DFT results

Task: estimate the DFT-r2SCAN result for a P_O center in monoclinic hafnium oxide (on the O site with 3 Hf neighbours at a mean 2.08 Å, net spin 0 μB at charge +5 and 1 μB at charge +4, in a metastable form at charge +4) (remark: it has rearranged away from the named sites; one charge is never the lowest (negative U); such energies were too low in their lab check).
Answer: vertical emission energy for recombination of a conduction band electron with the defect in charge state +5 1.11 eV